DFT results

We ran r²SCAN on FePt3O8 in P63mc and found that its mean Bader charge (Fe) is 1.86 e, its mean Bader charge (Pt) is 1.68 e and its mean Bader charge (O) is -0.86 e.
We ran r2SCAN+rVV10 on BiAgTlBr6 in P-31c and found that its mean Bader charge (Tl) is 0.84 e, its mean Bader charge (Ag) is 0.59 e, its mean Bader charge (Bi) is 1.52 e and its mean Bader charge (Br) is -0.49 e.
We ran r²SCAN on AlTi2 in Cmcm and found that its mean Bader charge (Ti) is 0.54 e and its mean Bader charge (Al) is -1.08 e.
We ran r²SCAN on Au4Cu5Ni in P4/mmm and found that its mean Bader charge (Ni) is -0.04 e, its mean Bader charge (Cu) is 0.28 e and its mean Bader charge (Au) is -0.34 e.
We ran r²SCAN on Rh5MoMg4 in P4/mmm and found that its mean Bader charge (Mg) is 1.58 e, its mean Bader charge (Mo) is 0.80 e and its mean Bader charge (Rh) is -1.43 e.
When OsTa2B2 in P4/mnc is calculated with r²SCAN, the mean Bader charge (Ta) is 1.51 e, the mean Bader charge (Os) is -0.95 e and the mean Bader charge (B) is -1.03 e.
When Cu3SbP4O16 in Pm is calculated with r²SCAN, the mean Bader charge (Cu) is 1.41 e, the mean Bader charge (Sb) is 3.15 e, the mean Bader charge (P) is 3.86 e and the mean Bader charge (O) is -1.43 e.
When Bi2Ac3Te in Immm is calculated with r2SCAN+rVV10, the mean Bader charge (Ac) is 1.70 e, the mean Bader charge (Bi) is -1.80 e and the mean Bader charge (Te) is -1.50 e.